Computed values

| Compound | Symmetry | Case | Functional | Remark | Surface formation energy [J/m²] | measured |
|---|---|---|---|---|---|---|
| Fe₂Co₃Pd₅ | #123 | (105) surface plane | r2SCAN meta-GGA | - | 1.97 | - |
| Ca₄HfTi₃O₁₂ | #14 | (101̄) surface plane | r2SCAN meta-GGA | - | 1.22 | - |
| tetragonal SrSnO3 | I4/mcm | (110) surface | r2SCAN meta-GGA | - | 1.31 | - |
| Ba8Au9Bi9 | P63mc | (10-10) surface | r2SCAN meta-GGA | - | 0.54 | - |
| Ga2GeS | I-42d | (110) surface | r2SCAN meta-GGA | - | 0.65 | - |
| Gd₃YO₆ | #148 | (213̄4) surface plane | r2SCAN meta-GGA | - | 1.24 | - |
| BaSrTi₂Si₂O₁₀ | #7 | (110) surface plane | r2SCAN meta-GGA | perhaps lowered by a distortion | 0.83 | - |
| 4H-BaGeO₃ | #194 | (112̄0) surface plane | r2SCAN meta-GGA | - | 0.70 | - |
| SiN | #61 | (430) surface plane | r2SCAN meta-GGA | - | 2.22 | - |
| spinel CdAl₂S₄ | - | (100) surface plane | r2SCAN meta-GGA | - | 0.66 | - |
| Ac₃AsS₃ | #161 | (011̄2) surface plane | r2SCAN meta-GGA | - | 0.82 | - |
| 4H-SiC | - | (101̄6) surface plane | r2SCAN meta-GGA | may be polar | 3.47 | SiC (hexagonal, P63mc): mean surface energy 3 J/m² |
| Ge3TeSe2 | P3m1 | (10-11) surface | r2SCAN+D4 | - | 0.43 | - |
| PrPdSb | #194 | (101̄2) surface plane | r2SCAN meta-GGA | - | 0.90 | - |
| K₃Sc₇Zr₃Se₁₅ | #8 | (203̄) surface plane | DFT (PBEsol) | - | 0.44 | - |
| CdTiO₃ | #62 | (120) surface plane | r2SCAN meta-GGA | - | 1.04 | - |
| NdTm3S6 | P21/m | (30-1) surface | r2SCAN meta-GGA | - | 0.64 | - |
| Bi₄In₂S₉ | #165 | (011̄2) surface plane | r2SCAN+rVV10 | - | 0.40 | - |
| Mg₂NiPt | #225 | (110) surface plane | r2SCAN meta-GGA | - | 1.38 | - |
| Ge5As2Te8 | P-3m1 | (0001) surface | r2SCAN+D4 | - | 0.13 | - |
| MgAl₂Te₃Se | #39 | (100) surface plane | r2SCAN+rVV10 | - | 0.54 | - |
| CaMgCd₂Te₄ | #82 | (100) surface plane | r2SCAN meta-GGA | - | 0.56 | - |
| Mg₂PdTe₂ | #122 | (001) surface plane | r2SCAN meta-GGA | - | 0.48 | - |
| La₂Os | #62 | (110) surface plane | r2SCAN meta-GGA | - | 0.89 | - |